Calculations on rhombohedral magnesium metatitanate in R-3, rhombohedral (R-3 atomic arrangement with 62% mixed pairs) with WC (remark: doubtful: it includes the strain energy of another functional's geometry) yield a formation enthalpy of -3.05 eV atom⁻¹. Measurements on MgTiO3 (geikielite, R-3) find a formation enthalpy of -1572.6 kJ/mol (298.15 K).

With DFT-PBEsol, we obtain for orthorhombic Pt2Rb3CsSb4 in Amm2, orthorhombic a formation enthalpy of -0.45 eV atom⁻¹.